formula & space group & functional & result \\
\hline
Ba2Ca4Bi3F2 & I4/mmm & r2SCAN+rVV10 & plasma frequency ω$_{p}$ 1.09 eV; rms electron group velocity at E$_{F}$ 2.07 ×10⁵ m/s; figure of merit ρ$_{0λ}$ 93.4 ×10⁻¹⁶ Ω m²; min. plasma freq. 0.42 eV; largest intraband plasma frequency 1.30 eV; resistivity scaling figure of merit ρλ for the best axis 66.0 ×10⁻¹⁶ Ω m² \\
ZrPd$_{6}$Zn & P4/mmm & DFT-r2SCAN & magnitude of e²qQ/h at the Zn site 2.38 MHz; Zn NQR frequency ν$_{NQR}$ (highest line) 0.715 MHz \\
Y$_{2}$Ru$_{2}$Ga$_{2}$C & C2/m & DFT-r2SCAN & principal EFG component V$_{zz}$ at the Ga site 5.77 ×10²¹ V/m²; η of the EFG at Ga 0.93; magnitude of e²qQ/h at the Ga site 23.9 MHz; Ga NQR frequency ν$_{NQR}$ (highest line) 13.5 MHz; principal EFG component V$_{zz}$ at the C site -3.24 ×10²¹ V/m²; η of the EFG at C 0.43 \\
Cs$_{4}$KHg$_{3}$F$_{12}$ & Im-3m & DFT-r2SCAN & plasma frequency ω$_{p}$ 1.12 eV; rms electron group velocity at E$_{F}$ 1.74 ×10⁵ m/s; figure of merit ρ$_{0λ}$ 74.0 ×10⁻¹⁶ Ω m²; degree of spin polarization of the current -100 % \\
La2MgIr2 & C2/c & DFT-r2SCAN & heat of formation -0.68 eV per atom \\
C13H14F3NO3 & P21 & DFT-HSE06 & calculated energy gap 4.84 eV \\
C$_{4}$H$_{12}$I$_{3}$O$_{2}$S$_{2}$Tl & C2/c & r2SCAN+rVV10 & E$_{hull}$ 129 meV per atom; E$_{coh}$ per atom 3.54 eV per atom; calculated density 3.15 g/cm3; energy of formation including the spin-orbit interaction -0.311 eV per atom \\
Sc$_{6}$AlSn$_{2}$ & P-62m & DFT-r2SCAN & mean Sc Bader volume 14.7 Å3; mean Al Bader volume 38.9 Å3; mean Sn Bader volume 42.2 Å3 \\
Mg8AgIn2 & P4/mmm & DFT-r2SCAN & real part of the relative permittivity at 633 nm -30; imaginary relative permittivity (2nk) at 633 nm 19 \\
Cs3Ag2NiCl9 & P-3m1 & r2SCAN+U+rVV10 & average QTAIM charge of Cs 0.87 e; average QTAIM charge of Ag 0.83 e; average QTAIM charge of Ni 1.17 e; average QTAIM charge of Cl -0.60 e \\
La$_{2}$Pt$_{2}$Ga & C2/c & DFT-r2SCAN & orbital-resolved DOS at E$_{F}$ for La 5d (eV⁻¹ per La atom) 0.77; orbital-resolved DOS at E$_{F}$ for La 4f (eV⁻¹ per La atom) 0.092; orbital-resolved DOS at E$_{F}$ for Pt 5d (eV⁻¹ per Pt atom) 0.19; orbital-resolved DOS at E$_{F}$ for Ga 4s (eV⁻¹ per Ga atom) 0.037; orbital-resolved DOS at E$_{F}$ for Ga 4p (eV⁻¹ per Ga atom) 0.52 \\
SrIrO4 & Cmc21 & r2SCAN shifted to the HSE06 gap & calculated energy difference ΔE (absorption onset minus band gap) 0.37 eV; direct absorption onset at α = 10 μm⁻¹ 2.01 eV; direct-transition absorption coefficient α(589 nm) 15 per μm; maximum theoretical PV efficiency for a 0.5-micrometer-thick absorber (direct absorption only) 21.4 % \\